{"formula": "clean amorphous InGaZnO4 surface", "case": "surface In atom (bonded to 4 O, and to O of the adsorbate; 1.1 Å below the adsorbate-free surface's top heavy atom) beside reacted HCOOH (split into CHO2 (on In and Zn) and H (on O)), adsorption density 0.86 nm⁻²", "xc": "r2SCAN ΔSCF on r2SCAN+rVV10 geometries", "remark": "its lab check passed, but had no case like this; one small patch, and a learned potential made the glass; its calibration, in a metal, may not carry over; other products may be lower", "In 3d5/2 binding energy (referenced to the vacuum level of the adsorbate-free surface, calibrated to one measured line) [eV]": 450.84}
{"formula": "clean bixbyite In2O3(111) surface", "case": "surface In atom (bonded to 5 O, and to Cl of the adsorbate; 1.0 Å below the adsorbate-free surface's top heavy atom; one of 2 alike) beside the adsorbed product of the step HfCl4 → HfCl3* + Cl*, adsorption density 0.56 nm⁻²", "xc": "PBEsol ΔSCF on r2SCAN+rVV10 geometries", "remark": "its lab check passed, but had no case like this; its calibration, in a metal, may not carry over; the product may have lower forms", "In 3d5/2 binding energy (referenced to the vacuum level of the adsorbate-free surface, calibrated to one measured line) [eV]": 449.39}